First-principles data

monoclinic NbCrCa2N4 [P2/m] was studied in DFT (r2SCAN), where its largest atomic magnetic moment equals 2.39 μ_B, its μ_0M_s equals 0.00 T and its E(lowest non-FM order) − E(FM) equals -40.1 meV per magnetic atom. The (331) surface of MgMnNi4 [F-43m] was studied in DFT (r2SCAN), where its surface formation energy equals 2.00 J m⁻².